Simulation summary

formula & case & theory & atomic-sphere magnetic moment of the Ga at t = 113.87 fs [Bohr magnetons] & atomic-sphere magnetic moment of the Ga at t = 139.46 fs [Bohr magnetons] & atomic-sphere magnetic moment of the Ga at t = 169.72 fs [Bohr magnetons] & atomic-sphere magnetic moment of the Ga at t = 198.54 fs [Bohr magnetons] \\
\hline
clean In₀.₅Ga₀.₅As(110) & recoil ejection of Ga from the surface, 6.373 eV primary knock-on atom Ga, 0.84 Å deeper than the outermost atom, 3 Ga–As bonds to the slab, directed along the normal toward vacuum, 1.46 nm² cell, 0 K, one simulation & r2SCAN molecular dynamics & 0.00 & 0.00 & 0.09 & 0.13 \\